Computed values

Within ωB97M-V//ωB97X-D3(BJ), the oxidative addition reaction Co(CO)₂(NO) + Si₂H₆ → Co(SiH₃)₂(CO)₂(NO) in the gas phase (remark: this method missed its lab check on transition metals' reaction enthalpies; spin-contaminated; the path may end in a higher isomer of the product) is found to have an enthalpy of reaction at 298 K of -66.6 kJ mol⁻¹, a Gibbs free energy of reaction at 100 °C and 1 bar of 1.4 kJ mol⁻¹, a Gibbs free energy of reaction at 200 °C and 1 bar of 20.8 kJ mol⁻¹, a Gibbs free energy of reaction at 300 °C and 1 bar of 40.4 kJ mol⁻¹ and a Gibbs free energy of reaction at 400 °C and 1 bar of 59.9 kJ mol⁻¹.
Within HSE06-D3(BJ)//r2SCAN+rVV10 with a ωB97M-V cluster correction, the reaction SiH2Cl2(g) → SiH2Cl* + Cl* (dissociative adsorption) at the two atoms of one dimer (bare Si and bare Si) on otherwise hydrogen-terminated silicon (001)-(2×1) with one carbon atom just below the adsorption site (lateral cell area of 2.36 nm²) (remark: r2SCAN+rVV10 missed its lab check on barriers) is found to have a ΔE‡ (from the adsorbed state) of 0.09 eV, a relative energy of the transition state (zero = separated reactants) of -0.51 eV, a reverse barrier height E_b,rev of 2.08 eV and an overall barrier height, largest energy difference between any state and a later, higher one of 0.09 eV.
Within r²SCAN, a Zn atom (bonded to 6 O; 3.29 Å from the defect) at an O vacancy (charge 0; the missing O was bonded to 1 In and 3 Zn; nearest metals Zn at 1.5 Å, Zn at 1.7 Å, Zn at 1.8 Å, In at 2.3 Å and Zn at 3.3 Å) in amorphous phase of In-Ga-Zn-O with 1:1:4 cation stoichiometry (remark: such values missed their lab check; a learned potential made the glass) is found to have a QCC C_Q for Zn-67 of 14.0 MHz and a η (EFG) of 0.80.
Within transition-state theory on rev-vdW-DF2//r2SCAN+rVV10, the reaction MoOF4 → MoF4* + O* on clean Co(0001) (0.84 nm² slab cell, gas phase at 10 Pa) (remark: this method missed its lab check on sticking probabilities; a higher saddle may lie on the way; a lower path may exist; a structure isn't fully relaxed; the adsorbed molecule has a nearly broken bond; the product can fall back, so it assumes a further step that takes 1 s; with estimated vibrations) is found to have a log10 of the net rate per site in s⁻¹ at 150 °C, ignoring competing reactions of -0.5, a log10 of the net rate per site in s⁻¹ at 250 °C, ignoring competing reactions of -2.8, a log10 of the net rate per site in s⁻¹ at 350 °C, ignoring competing reactions of -4.5 and a log10 of the net rate per site in s⁻¹ at 450 °C, ignoring competing reactions of -5.6.
monoclinic niobium triselenide (NbSe₃) [P2₁/m] (r²SCAN geometry, b < a < c setting) was studied in HSE06 + Boltzmann transport with a constant mean free path (remark: the same calculation in r2SCAN missed its lab check; without dispersion, so weakly bound layers or chains may lie too far apart; so anisotropic that a polycrystal's value can lie far from the mean; numerically unsure, as it hardly conducts in one direction), where its low-field ordinary Hall constant at 295 K, averaged over field directions (positive if hole-like) equals -67.0 ×10⁻¹⁰ m³/C.
Within rev-vdW-DF2//r2SCAN+rVV10, pre-fluorinated wurtzite ZnO(101̄0) (rearranged, F-bearing) that has lost 3.0 O/nm² and gained 2 F in place of each lost atom (A = 1.34 nm² per surface cell) (remark: a rebuilt layer, which a real surface needn't reach) is found to have a vacuum level shift relative to the unmodified surface, referenced to the electrostatic potential deep in the slab of 0.12 eV.
Within transition-state theory on rev-vdW-DF2//r2SCAN+rVV10, H2 adsorbed on bare Mo(110) (1.12 nm² cell) (remark: this method missed its lab check on desorption) is found to have an Arrhenius E_des for intact molecular desorption at 250 °C of 0.35 eV, a log10 of the first-order rate constant for molecular desorption in s⁻¹ at 150 °C of 10.3, a log10 of the first-order rate constant for molecular desorption in s⁻¹ at 250 °C of 11.1, a log10 of the first-order rate constant for molecular desorption in s⁻¹ at 350 °C of 11.7 and a log10 of the first-order rate constant for molecular desorption in s⁻¹ at 450 °C of 12.0.
Within RPBE, a Ti adatom on W(110) (remark: the same calculation in r2SCAN+rVV10 missed its lab check on metal adatoms) is found to have an E_ads (vs. isolated atom, negative = bound) of -5.001 eV.
an adsorbed H atom on the Rh(100) surface (H at its most stable site, 1.7 atoms/nm²) was studied in rev-vdW-DF2, where its maximum host-atom displacement equals 0.03 Å and its host-lattice strain energy equals 0.01 eV.
An H atom (neighbours Ga at 1.68 Å (which has 4 O), Zn at 1.82 Å (4 O); nearest O at 2.50 and 2.60 Å) at an O vacancy holding one H (charge 0; as H on metal; the missing O was bonded to 2 Ga and 1 Zn; nearest metals Ga at 1.9 Å, Ga at 2.0 Å, Zn at 2.3 Å, Ga at 3.2 Å and Ga at 3.3 Å) in amorphous Ga-Zn-O with Ga:Zn = 5:1 was studied in LAK on r2SCAN geometries (remark: not checked against measurements; a learned potential made the glass; it may ionize in a larger cell; this form is never the stable one in HSE06), where its isotropic hyperfine constant A_iso of ¹H equals 81.4 MHz, its smallest-magnitude principal value of the ¹H hyperfine tensor equals 75.0 MHz, its middle eigenvalue of the ¹H hyperfine matrix (ordered by magnitude) equals 76.9 MHz and its ¹H A-tensor principal value (largest by absolute value) equals 92.2 MHz.
Within ωB97M-V/SMD//B3LYP-D4, the aqueous WO₂(OH)-OWO₂OH + OH⁻ reaction (W–O cleavage, WO₃ cluster model) (1 further explicit water, etchant at 1 mol/L, hydrolysis) (remark: this method missed its lab check; the change with temperature is unreliable; the metal has fewer neighbors than in many solids, so may react far more easily than its film; the metal may hold too few waters; with so few waters the separated reactants lie too high, so the etchant seems too reactive; ωB97M-V's barriers on metals are below measured ones; forms with a further bridge, which can be much lower, were left out) is found to have a Gibbs free energy barrier at 80 °C (largest rise from the reactants or any preceding minimum) of 6.0 kJ mol⁻¹ and a log10 of the per-bond transition state theory rate in s⁻¹ at 80 °C in 1 M etchant of 12.0.
Within RPBE//r2SCAN+rVV10, the removal of one surface atom as SiBr(g) on initially bare Si0.5Ge0.5(100), with buckled dimers (p(2×2)), after adsorbing 6.5 Br per nm² (A = 1.23 nm² per surface cell) (remark: not checked against measurements; an upper bound; one random arrangement of the alloy) is found to have a removal energy at the easiest site found, with any ligands taken from the surface of 4.00 eV.
Within transition-state theory with Eckart tunneling on PBE0-D3(BJ)//ωB97X-D3(BJ), the bimolecular gas-phase O-transfer step from MoI₄ + N₂O to MoOI₄ + N₂ (remark: the same calculation in ωB97M-V missed its lab check on rates; spin-contaminated; needs a change of spin, so may be far slower; a path in another spin may be far faster) is found to have a singlet-channel log₁₀[k_∞(100 °C)/(cm³ molecule⁻¹ s⁻¹)] of -32.1, a singlet-channel log₁₀[k_∞(200 °C)/(cm³ molecule⁻¹ s⁻¹)] of -28.3, a singlet-channel log₁₀[k_∞(300 °C)/(cm³ molecule⁻¹ s⁻¹)] of -25.6 and a singlet-channel log₁₀[k_∞(400 °C)/(cm³ molecule⁻¹ s⁻¹)] of -23.7.
interstitial H in a non-crystalline In-Ga-Zn mixed oxide (In:Ga:Zn = 2:3:1 by moles of metal) (sample #3 (174 atoms), Fermi level at the CBM, relative to ½H₂) was studied in DD-PBE0 (remark: a learned potential made the glass; not checked against measurements), where its defect formation energy at the lowest-energy site, q = +1 equals -0.38 eV, its lowest formation energy over sites at charge -1, considering only hydride configurations at -1 equals 0.11 eV and its ΔE_f of OH adjacent to two trapped electrons at its lowest-energy site (q = -1) equals -0.48 eV.
Within transition-state theory on ωB97M-V//r2SCAN+rVV10 with a CCSD(T) cluster correction, the etch step (*Si)2GeF2 + HF(g) → (*Si)GeF3 + *SiH (HF breaking the Ge-Si back bond; once the site has reacted with 1 F2; Ge in place of the reacting Si atom) on (2×1)-reconstructed Si(100) carrying one F on every dimer atom (A = 1.18 nm² per surface cell) (remark: r2SCAN+rVV10 missed its lab check on barriers) is found to have a log10 of the gas-surface reaction rate per open site in s⁻¹ at 1 Torr and 25 °C, gas phase as the initial state of -26.9, a log10 of the gas-surface reaction rate per open site in s⁻¹ at 1 Torr and 250 °C, gas phase as the initial state of -14.1, a log10 of the gas-surface reaction rate per open site in s⁻¹ at 1 Torr and 600 °C, gas phase as the initial state of -7.2, a log10 of the first-order rate constant in s⁻¹ for reaction of the adsorbed reactant at 25 °C of -22.4, a log10 of the first-order rate constant in s⁻¹ for reaction of the adsorbed reactant at 250 °C of -7.5 and a log10 of the first-order rate constant in s⁻¹ for reaction of the adsorbed reactant at 600 °C of 0.4.
the gas-phase ion-pair formation e⁻ + PdCl2 → PdCl⁺ + Cl⁻ + e⁻ was studied in r2SCAN-D4//ωB97X-D3(BJ) (remark: not checked against measurements), where its thermochemical reaction threshold ΔE(0 K) equals 8.70 eV.